When a Si atom (in Cl3Si; bonded to 3 Cl, and to O of the surface) of reacted SiCl4 (split into Cl3Si (on O) and Cl (on Al)) on hydroxylated α-Al2O3(1-102), with 4.1 terminal OH and 4.1 bridging OH per nm² (coverage 0.82 per nm²) is calculated with HSE06 ΔSCF on r2SCAN+rVV10 geometries (remark: its lab check passed, but had no case like this; other products may be lower), the BE(Si 2p3/2) relative to E_vac of the surface prior to adsorption (single-line experimental calibration) is 109.54 eV.
We ran hybrid DFT (HSE06) on P on Ge's site next to Sb on Ge's site in diamond-cubic Ge (space group Fd-3m) (net spin 0 μB at charge +2 and 1 μB at charge +1) (remark: one charge is never the lowest (negative U); the pair isn't bound at some charges; such values missed their lab check) and found that its E_rel (q = +2, from the q = +1 geometry) is 0.26 eV, its electron–phonon coupling strength (Huang–Rhys factor) in charge state +2, from the geometry of charge state +1 is 13, its effective vibrational energy ħΩ of the charge +2 state along the +2/+1 configuration coordinate is 20 meV, its effective vibrational energy ħΩ of the charge +1 state along the +2/+1 configuration coordinate is 14 meV and its emission bandwidth at 0 K for hole capture by a center of charge +1 is 0.17 eV.
When the etch step (*GeH)(*Si)2Si(OH) + HCl(g) → (*GeH)(*Si)SiCl(OH) + *SiH (HCl breaking the Si-Si back bond) on Si0.5Ge0.5(100) with Si–Ge dimers carrying OH on Si and H on Ge, on alternate sides of the row (Si site with starting neighbours O 1.66 Å, Si 2.35 Å, Si 2.37 Å, Ge 2.47 Å, cell area 1.22 nm²) is calculated with transition-state theory on ωB97M-V//r2SCAN+rVV10 (remark: r2SCAN+rVV10 missed its lab check on barriers; a lower path may exist; one random arrangement of the alloy), the log10 of the rate of passing over the activation barrier in s⁻¹ per available site, gas reactant at 1 Torr, 25 °C is -17.9, the log10 of the rate of passing over the activation barrier in s⁻¹ per available site, gas reactant at 1 Torr, 250 °C is -9.0, the log10 of the rate of passing over the activation barrier in s⁻¹ per available site, gas reactant at 1 Torr, 600 °C is -4.2, the log10(k/s⁻¹) from the adsorbed state at 25 °C is -14.5, the log10(k/s⁻¹) from the adsorbed state at 250 °C is -2.9 and the log10(k/s⁻¹) from the adsorbed state at 600 °C is 3.3.
When an O atom (bonded to 3 Zn; 3.89 Å from the defect) at interstitial H (charge -1; as H on metal; nearest metals Zn at 1.6 Å, Zn at 1.7 Å, Zn at 2.9 Å, Zn at 3.1 Å and Ga at 3.2 Å) in amorphous oxide of Ga and Zn in the atomic ratio 1:2 is calculated with DFT (r2SCAN) (remark: such values missed their lab check; a learned potential made the glass; usually not the lowest form at this charge), the oxygen-17 quadrupolar coupling C_Q is 4.80 MHz and the electric field gradient asymmetry parameter is 0.76.
When the (10-10) surface of SiC (space group P63mc) (6H polytype, 16.0 Å slab, relaxed in the 1×1 cell, a cut that shares one atomic plane's atoms between the two sides, with Si and C outermost on both sides) is calculated with DFT (r2SCAN) (remark: may depend on the slab's thickness), the work function Φ is 4.94 eV. When SiC (6H, P63mc) is measured, the work function is 4.7 eV (300 K, n-type).
When Sc on Zn's site in zinc-blende ZnS (space group F-43m) (net spin 0 μB at charge +1 and 1 μB at charge 0) is calculated with HISS + one-dimensional multiphonon theory with HSE06 coupling (remark: other routes probably dominate; such values missed their lab check badly, and real capture can be far faster), the direct NMP electron capture cross section, 300 K, charge state +1 is 2.2e-20 cm².
When the protonolysis reaction MoClF5(g) + HCl(g) → MoCl2F4(g) + HF(g) is calculated with transition-state theory with Eckart tunneling on ωB97M-V//ωB97X-D3(BJ) (remark: this method missed its lab check on rates), the log10(k_∞/cm³ molecule⁻¹ s⁻¹) at 100 °C is -26.3, the log10(k_∞/cm³ molecule⁻¹ s⁻¹) at 200 °C is -23.6, the log10(k_∞/cm³ molecule⁻¹ s⁻¹) at 300 °C is -21.7 and the log10(k_∞/cm³ molecule⁻¹ s⁻¹) at 400 °C is -20.4.
We ran r2SCAN-D4/SMD//B3LYP-D4 on the wet-etch step in which OH⁻ cleaves the Si-O bond of SiH2(GeH3)-OH, a cluster representing SiGe, in aqueous solution (3 extra explicit H2O, [etchant] = 1 M, associative pathway) (remark: this method missed its lab check) and found that its free energy of activation ΔG_act (25 °C, max. rise from reactants or any prior minimum) is 54.1 kJ mol⁻¹ and its per-bond log10 TST rate (rate in s⁻¹) for 1 M etchant at T = 25 °C is 3.3.
We ran PW6B95-D3(BJ)//ωB97X-D3(BJ) on the intermediate complex on the reactant side of the transition state for the gas-phase insertion InCl3 + SiHCl → In(SiHCl2)Cl2 (multiplicity = 1) (remark: not checked against measurements) and found that its ΔH(298 K) relative to separated reactants is -102.8 kJ mol⁻¹.
We ran hybrid DFT (HSE06) on a nitrogen monovacancy complexed with substitutional sulfur on the nitrogen site in gallium(III) nitride (GaN) (charge +1, spin 1/2, about C1 symmetry, nucleus: N with 4 Ga at 1.93 to 1.95 Å, 1.93 Å from the atom with the most spin) and found that its ¹⁴N isotropic hyperfine coupling constant is 24.5 MHz, its ¹⁴N anisotropic hyperfine constant b (A∥ = a + 2b) is 2.92 MHz, its ¹⁴N nuclear quadrupole coupling constant is 0.26 MHz, its asymmetry parameter η is 0.14, its Voronoi atomic spin population ρ is 0.064 electrons and its site-projected net spin of s character (PAW sphere) is 0.008 electrons.
We ran LC-ωPBE-D3(BJ)/SMD//B3LYP-D4 on the aqueous cleavage of the Si-C bond of SiF3-C6H5 (a cluster model of a low-k film, as made or after a plasma) by HF2⁻ (3 further explicit waters, etchant at 1 mol/L, associative path) (remark: this method missed its lab check) and found that its free energy of activation ΔG_act (25 °C, max. rise from reactants or any prior minimum) is 92.8 kJ mol⁻¹ and its per-bond log10 TST rate (rate in s⁻¹) for 1 M etchant at T = 25 °C is -3.5.
When Mn_Sc at the Al3Sc(111)//Ru(0001) CSL interface (0.87 nm² of interface per solute atom, supercell with 3:13 surface cells, rotation angle 16.1°, in-plane strains in Ru of 2.7% and 2.7%) is calculated with DFT (r2SCAN) (remark: not checked against measurements; an idealized interface, with no sites tried inside the Ru; the conductor would break within itself first), the ΔE_FS of a substitutional solute, bulk Al3Sc site to Al3Sc fracture surface (negative if bound) is -0.55 eV.
We ran hybrid DFT (HSE06) on hydrogen in an interstitial position complexed with substitutional calcium on the lanthanum site in rhombohedral perovskite LAO (lowest-energy configuration for each charge state) (remark: rough, as the host's stress is far from linear; the pair may not be bound; it may have changed its form; not checked against measurements) and found that its formation energy at -2% (001) biaxial strain relative to the unstrained crystal, charge state -2, Fermi level at the valence band maximum is 92 meV and its change in defect formation energy at +1% strain under uniaxial stress along [100] for charge state -2, most favorable orientation, Fermi level at the VBM is -149 meV.
We ran r2SCAN ΔSCF on HSE06 geometries on an O atom (bonded to 1 B at 1.36 Å and 1 Si at 1.63 Å with an angle of 141°; bonded to the added B; 1.7 Å into the amorphous SiO2 from the interface) at a Si dangling bond (backed by two O and one Si) with B in place of the Si (charge 0; 1.1 Å into the amorphous SiO2 from the interface) in a stack of SiO2 on Si0.75Ge0.25(110) biaxially strained to the Si lattice constant (remark: atoms' shifts narrowly missed their lab check; one small model of the interface) and found that its change in the same atom's O 1s binding energy on introducing the defect is 0.33 eV.
We ran DD-PBE0 on HSE06 geometries on substitutional tungsten on the hafnium site complexed with substitutional carbon on the oxygen site in monoclinic hafnia (space group P2_1/c, #14) (charge +1, spin 1/2, on the O site with 4 Hf at a mean 2.20 Å, about C1 symmetry, nucleus: O with 3 Hf at 2.03 to 2.14 Å, 2.9 Å from the atom with the most spin) (remark: this charge is never the stable one) and found that its ¹⁷O isotropic hyperfine coupling constant is -6.89 MHz, its electron–nuclear dipolar coupling constant T for ¹⁷O (A∥ = A_iso + 2T) is -3.54 MHz, its ¹⁷O C_Q is -0.60 MHz and its Voronoi atomic spin population ρ is 0.024 electrons.
When the transition state of the gas-phase ligand exchange Sc(Me-amd)Cp2 + SiH3N(CH3)2 → Sc(N(CH3)2)Cp2 + SiH3N(C(CH3)(NCH3))(CH3) (singlet path, step 2 of 2; Me-amd: N,N'-dimethylacetamidinate) is calculated with ωB97X-D3(BJ), the Si–N distance (bond formed in the reaction) is 1.78 angstrom and the Mayer bond index of the Si-N bond that the reaction creates is 0.98.
When N interstitial near the SiO2/Si3N4 interface (depth 1.1 Å in amorphous SiO2 measured from interface 2, bonds to 1 N and 1 Si in the +1 charge state and to 3 Si in the -3 state) is calculated with hybrid DFT (HSE06) (remark: one site in one model; a metastable level; its depth differs with its charge; this method missed its lab check), the E(+1/0) − E_V, with E_V of amorphous Si3N4 is 0.78 eV, the energy from the +1/0 transition level up to the amorphous Si3N4 CBM is 3.66 eV, the E(+1/0) − E_V, with E_V of amorphous SiO2 is 3.12 eV and the energy from the +1/0 transition level up to the amorphous SiO2 CBM is 4.36 eV.
We ran detailed balance with unit sticking on rev-vdW-DF2 on AlCl adsorbed on Al-terminated Ni2Al3(10-11) (remark: this method missed its lab check on binding energies) and found that its log10 k_des (s⁻¹) at 200 °C is -7.1, its log10 k_des (s⁻¹) at 300 °C is -3.1 and its log10 k_des (s⁻¹) at 400 °C is -0.4.
We ran r2SCAN+rVV10 on a C atom (bonded to H and 2 C; C-C 1.34 to 1.48 Å; one of 2 alike) of intact adsorbed aniline on (2×2) adatom and rest-atom reconstruction of bare Si(111) (adsorbed at a surface density of 0.65 × 10¹⁴ per cm²) (remark: the real surface's full reconstruction is left out) and found that its carbon–hydrogen bond length is 1.09 angstrom and its height h above the top non-H atom of the adsorbate-free slab is 1.4 angstrom.
When H2O2/F⁻ oxidation of the Ge-Ge bond in GeH(OH)2-GeH3, a cluster model of germanium, in water (multi-step oxidation pathway, 3 extra explicit waters, 1 mol L⁻¹ pre-associated etchant) is calculated with PBE0-D3(BJ)/SMD//B3LYP-D4 (remark: this method missed its lab check; the change with temperature is unreliable; ωB97M-V's barriers for Ge and SiGe are far above those from measured etch rates), the log10 of the pseudo-first-order Eyring rate constant per bond in s⁻¹ at 80 °C and 1 mol/L preassociated etchant is -5.0.
When B/Nb(110) (1.6 × 10¹⁴ B atoms/cm², lowest-energy position) is calculated with r2SCAN+rVV10 on rescaled rev-vdW-DF2 geometries (remark: the same calculation in rev-vdW-DF2 missed its lab check on pure metals), the binding energy of B to the surface with respect to gaseous BH3 minus 3/2 H2 (negative when exothermic) is -0.94 eV.
When a single magnesium atom on the (10-10) face of ruthenium is calculated with r2SCAN+rVV10 (remark: this method missed its lab check on barriers; the slab's magnetism may be an artefact), the hopping diffusion barrier E_hop along the lowest-barrier direction is 0.144 eV and the second-lowest directional hopping barrier for surface diffusion is 0.818 eV.
When Ga interstitial near the amorphous Al2O3/amorphous InGaZn4O7 interface (4.6 Å into the amorphous Al2O3 from interface 2, bonded to 4 O at charge +3, bonded to 1 O at charge +1, Fermi level at the VBM of amorphous InGaZn4O7, against α-Ga) is calculated with HISS (remark: one site in one model; a hybrid's energy for a metal is a doubtful reference; not checked against measurements), the defect formation energy E_f for q = +2 is -4.44 eV and the defect formation energy E_f for q = +1 is -1.44 eV.
We ran PBEsol + non-self-consistent spin-orbit coupling on rescaled r2SCAN geometries on a freestanding 2.23-nm-thick (100)-oriented thin film of tantalum monocarbide (TaC) (space group Fm-3m, #225) (conduction along [011] at 300 K, 10 atomic planes thick) (remark: not checked against measurements) and found that its width-normalized ballistic conductance is 28.4 G₀/nm, its Sharvin conductance per unit area is 0.990 ×10¹⁵ S/m², its per-area ballistic conductance ratio (G/A)/(G/A)_bulk is 0.916 and its bulk-normalized conductivity (CRTA, same τ as bulk) is 0.820.